DFT results

At the DFT (PBEsol) level, LaIrAs (space group I41md) shows a formation enthalpy of -1.01 eV per atom.